Computed values

compound, space group, system, method, remark, result
BaPdZn3, Pm-3m, -, MACE-MPA-0 (machine-learned potential), -, volume 24.6 Å³ per atom
PdNi₂PtLa₄, "Pmm2, No. 25", -, OFR2, doubtful: it includes the strain energy of another functional's geometry, formation energy -0.65 eV per atom
YGaCl6, R-3, -, GLLB-SC, -, calculated band gap 5.21 eV
AlInTe₂, "Cm, No. 8", +1.5% strain applied along the [100] axis, SevenNet-l3i5 (machine-learned potential), -, "energy relative to the unstrained cell 0.740 meV/atom; uniaxial stress, positive in tension 0.475 GPa"
WCaO₄, "I4₁/a, No. 88", +2% (100) biaxial strain, r2SCAN, -, electron effective mass 3.15 electron masses
HgCd₃SeTe₃, "P3m1, No. 156", -, PET-OMat-S (machine-learned potential), without LO-TO splitting, highest zone-center phonon 168 cm⁻¹
Ga₂Fe₆N, "Fm-3m, No. 225", -, MACE-MPA-0 (machine-learned potential), doubtful: the cell is unstable against strain in DFT, shear modulus (Hill average) 53.90 GPa; Young's modulus (Hill average) 147.2 GPa; elastic constant C11 212.8 GPa; elastic constant C12 166.8 GPa; elastic constant C44 94.21 GPa; Poisson's ratio (Hill average) 0.365
AgPd₅, "C2/m, No. 12", -1% (001) biaxial strain, r2SCAN, -, longest distance from Pd to its first shell of neighbours 2.807 Å; strain normal to the (001) plane 0.922 %